Simulation summary

| crystal | symmetry | system | functional | remark | result |
|---|---|---|---|---|---|
| ζ′-Au5Sn | - | P = 10 GPa | r²SCAN+rVV10 | - | density of states within about 0.2 eV of the Fermi energy 0.242 states/eV per atom |
| SrCaO4 | C2 | biaxial ε∥ = +1.5%, (001) plane | DFT-PBEsol | without LO-TO splitting | highest optical phonon frequency at Γ 874 cm^-1 |